## BaMgPd2Zn2 (space group P-3m1), (11-20) in-plane biaxial strain of +1%
DFT-r2SCAN results
lowest q = 0 optical phonon frequency ν_opt (minus sign if imaginary): 57.31 cm^-1